First-principles data

crystal	case	functional	remark	surface stress along the cell's 5.13 Å edge (positive if tensile) [N/m]	surface stress perpendicular to the cell's 5.13 Å edge (positive if tensile) [N/m]	magnitude of the shear surface stress along the cell's 5.13 Å edge [N/m]
a free-standing (010) film of 6 cation layers cut from monoclinic (P21/c) ZrO2	with 2 H2O taken up on each face per 27 Å² cell	r2SCAN+rVV10	not checked against measurements	0.50	-1.66	0.74